Relaxed structures from a DFT study of these cases:
- Sn on Ga's site near the interface of amorphous HfO2 on amorphous InGa3Zn2O8
- Sn on Ga's site with added H near the interface of amorphous HfO2 on amorphous InGa3Zn2O8

They can include metastable forms and reference structures, such as a clean host or a free molecule. Learned potentials proposed many of the starting structures, and made any amorphous part.

A periodic cell (Ga29Hf40In10O160SnZn20, charge +1), relaxed in r2SCAN:
260
Lattice="11 0 0 0 11 0 0 0 25.96" pbc="T T T"
O 6.354 8.388 0.008
Ga 0.919 4.918 0.147
O 0.673 1.438 0.471
Ga 1.875 9.387 0.545
O 4.44 10.944 0.628
O 4.597 5.754 0.743
O 0.58 8.096 0.817
Zn 4.902 1.849 0.926
O 10.341 5.869 0.938
O 3.499 8.46 0.891
In 9.752 2.416 1.037
O 7.774 9.942 1.345
O 1.912 5.595 1.607
O 7.275 5.846 1.733
Zn 7.365 0.829 1.774
Zn 7.18 7.949 1.784
In 9.852 9.802 1.877
O 1.082 10.38 1.927
Zn 5.79 4.558 2.038
O 3.273 1.966 2.073
O 6.295 2.61 2.129
Ga 4.615 9.763 2.079
Ga 1.487 1.319 2.185
Zn 2.759 3.849 2.275
Ga 0.565 6.806 2.262
In 3.55 6.794 2.437
O 9.135 7.762 2.361
O 9.418 0.867 2.488
O 8.991 3.689 2.488
Ga 9.016 5.563 2.539
O 0.917 3.144 2.596
O 5.354 8.084 2.807
O 5.875 0.045 3.012
O 1.779 7.857 3.171
O 4.205 4.756 3.279
O 3.422 10.179 3.424
Zn 4.172 1.031 3.639
Zn 7.648 2.912 3.589
O 10.723 5.775 3.559
Ga 1.586 9.673 3.689
O 10.362 9.615 4.038
O 1.232 0.718 4.052
Ga 0.452 4.154 4.092
O 8.315 5.966 4.31
In 10.15 0.799 4.534
In 9.148 7.881 4.529
Ga 6.829 10.609 4.507
O 3.725 6.885 4.703
Ga 5.591 7.814 4.668
O 7.209 8.841 4.69
O 8.109 0.9 5.003
O 10.379 2.97 5.046
O 6.76 3.519 5.109
Ga 3.74 4.993 5.089
O 3.749 1.98 5.194
O 1.898 4.688 5.194
O 1.735 9.329 5.543
Ga 7.397 5.13 5.636
O 6.033 6.35 5.672
Ga 2.887 7.992 5.928
O 5.921 0.2 6.003
In 2.033 1.093 5.973
Zn 5.243 2.712 6.134
O 4.677 8.643 6.28
O 9.86 7.748 6.495
O 10.863 0.266 6.571
Zn 0.074 9.249 6.561
O 4.354 4.401 6.733
Ga 7.536 1.009 6.825
Ga 10.561 3.225 6.855
Zn 1.711 5.185 7.138
Ga 4.804 10.299 7.127
O 1.256 2.568 7.215
O 8.168 5.136 7.346
O 10.809 4.953 7.391
O 2.197 7.158 7.397
Zn 5.697 7.157 7.352
O 3.087 10.902 7.364
O 6.458 2.257 7.614
Ga 9.593 6.338 7.645
O 9.228 2.22 7.667
O 8.345 10.649 7.833
Ga 9.981 0.498 8.259
O 7.226 7.632 8.383
O 0.43 9.609 8.529
Ga 4.42 4.382 8.665
O 5.745 10.386 8.686
In 7.825 3.502 8.75
O 4.623 6.441 8.791
Ga 2.211 10.153 8.827
Zn 2.044 2.366 8.889
O 2.562 4.862 8.903
Ga 7.367 9.375 8.953
O 4.028 2.572 9.136
Ga 2.935 7.131 9.134
Zn 5.598 1.357 9.343
O 10.187 6.877 9.392
O 3.446 8.959 9.462
O 6.145 4.489 9.589
O 2.07 0.554 9.93
Ga 10.556 8.676 9.871
O 10.068 0.808 10.104
O 7.364 1.841 10.116
In 6.291 6.58 10.127
O 8.846 9.266 10.166
O 1.344 2.9 10.609
O 8.945 4.069 10.638
O 1.923 6.778 10.609
Ga 1.972 4.779 10.698
O 6.351 8.856 10.68
Ga 4.695 9.76 10.743
O 4.88 0.574 11.048
Ga 8.471 0.741 11.121
Sn 9.712 5.913 11.151
Zn 0.741 0.159 11.265
In 3.299 1.931 11.272
O 7.999 6.785 11.315
O 0.585 9.175 11.342
O 3.482 4.044 11.546
Zn 7.267 3.335 11.604
O 0.343 4.904 11.604
Ga 7.878 8.639 11.828
In 10.555 2.926 11.919
O 5.139 6.548 11.857
Ga 1.354 7.728 12.271
O 4.124 9.084 12.355
O 8.235 10.389 12.393
O 8.048 1.837 12.644
Ga 4.619 4.992 12.553
O 10.792 1.009 12.74
O 10.575 6.991 12.703
O 2.46 0.779 12.815
O 6.068 3.888 12.927
O 2.233 6.252 13.09
Zn 5.516 7.942 13.168
O 1.193 3.331 13.499
O 9.673 4.207 13.551
O 7.434 8.09 13.559
Zn 3.185 10.082 13.583
Zn 9.786 10.55 13.585
Hf 0.504 5.232 13.786
Hf 7.059 0.957 14.213
O 1.84 8.506 14.169
Hf 1.335 1.521 14.329
O 4.37 5.232 14.437
Zn 8.388 6.858 14.684
Hf 3.108 6.874 14.834
O 5.357 2.017 14.865
Hf 5.838 4.004 15.014
O 4.807 7.954 14.992
O 8.409 10.734 15.044
O 0.122 10.788 15.111
O 5.733 10.589 15.179
O 7.456 5.144 15.275
O 7.989 2.298 15.425
O 10.67 2.288 15.447
O 10.176 5.904 15.39
O 2.814 10.752 15.364
O 1.716 5.462 15.472
Hf 9.251 3.997 15.639
O 2.648 2.31 15.672
Hf 4.385 0.813 16.249
Hf 9.529 0.887 16.229
Hf 1.31 9.466 16.163
O 7.757 7.664 16.398
Hf 6.048 8.901 16.381
O 2.45 7.682 16.656
O 10.771 8.098 16.74
O 5.543 4.124 17.006
O 10.991 4.108 17.044
Hf 0.607 6.235 17.019
Hf 1.836 3.131 17.297
O 8.494 4.484 17.524
O 4.641 9.9 17.544
O 5.897 1.269 17.62
O 5.341 7.347 17.603
O 10.027 10.442 17.595
Hf 6.871 5.813 17.737
Hf 9.01 8.554 17.835
O 7.338 9.784 17.897
O 2.034 10.173 17.868
O 9.325 1.917 17.974
O 3.483 2.01 18.016
O 2.211 4.955 18.076
Hf 3.56 8.217 18.407
O 0.929 1.811 18.526
Hf 5.325 2.984 18.744
O 8.168 6.942 18.831
Hf 9.987 3.733 18.859
O 10.722 5.845 18.863
O 1.598 7.651 19.064
Hf 6.475 0.135 19.285
Hf 10.117 0.529 19.298
Hf 2.679 0.535 19.355
O 6.038 4.965 19.356
O 10.076 8.505 19.596
O 3.788 6.617 19.716
O 6.945 2.221 19.777
Hf 1.761 5.75 19.935
O 4.668 0.978 20.02
O 3.334 9.555 20.045
O 8.774 4.599 20.168
O 0.799 10.869 20.241
O 8.391 10.908 20.159
O 0.698 3.99 20.28
O 4.27 3.507 20.412
O 9.844 2.196 20.513
Hf 9.452 6.535 20.461
Hf 0.888 8.844 20.574
O 6.181 9.812 20.926
O 2.382 1.719 21.101
Hf 4.769 5.411 21.11
Hf 7.681 3.306 21.325
O 0.391 6.846 21.312
O 8.104 7.735 21.384
Hf 0.578 2.418 21.543
O 2.663 5.615 21.742
Hf 4.402 9.09 21.837
Hf 8.111 9.681 21.839
Hf 4.258 2.067 21.969
O 6.655 4.942 21.95
O 5.338 7.231 22.031
O 10.281 9.529 21.962
O 2.326 8.481 22.102
O 9.136 5.661 22.427
O 4.237 0.004 22.503
O 6.28 2.173 22.486
O 4.277 4.013 22.875
Hf 7.262 6.692 22.949
O 8.748 2.848 22.985
Hf 1.694 6.811 23.074
O 0.538 3.542 23.164
O 0.451 0.998 23.255
O 7.249 8.735 23.523
O 8.69 10.824 23.507
Hf 10.683 10.215 23.763
Hf 9.678 4.44 23.919
O 3.219 1.769 24.024
O 0.397 8.273 23.977
O 4.307 8.955 24.004
Hf 7.169 2.196 24.394
O 3.159 6.375 24.403
O 0.36 5.845 24.491
O 5.853 5.968 24.473
Hf 3.981 10.902 24.538
O 6.119 0.337 24.64
Hf 1.327 2.204 24.692
O 8.566 6.526 24.703
Hf 4.205 4.495 24.754
O 1.967 10.398 24.986
O 8.093 3.911 25.127
Hf 7.535 9.986 25.178
Hf 4.69 7.486 25.343
O 5.49 3.019 25.374
Hf 10.243 7.409 25.39
O 10.738 3.537 25.541
O 2.401 3.848 25.529
O 9.634 9.438 25.499
Zn 7.261 5.495 25.825
O 8.239 1.244 25.896
